Computed values

PBEsol run on (110) BaSr2Zn surface in P4mm, 8.5 Å thick film finished: work function Φ = 2.61 eV
HLE17 run on AgPt3 in I4/mmm, lead substitutional on silver (Pb_Ag), with 20% lead finished: electronic density of states near the Fermi level (within about 0.4 eV) = 0.999 states/eV per atom
SevenNet-0 (machine-learned potential) run on Mg2O7V2 in C2/m (remark: without LO-TO splitting) finished: highest phonon wavenumber at q = 0 (without LO–TO splitting) = 910 1/cm
r2SCAN run on AlInO3 in R3, neutral vacancy on the aluminum sublattice (V_Al) (site 1 of 2), pure-element reservoirs, 40-atom supercell finished: formation enthalpy = 13.06 eV